At the LDA+U level, FeS6F2 (P-1) (no spin) (remark: doubtful: it includes the strain energy of another functional's geometry) shows an energy relative to the ferromagnetic start of 1871 meV per Fe atom.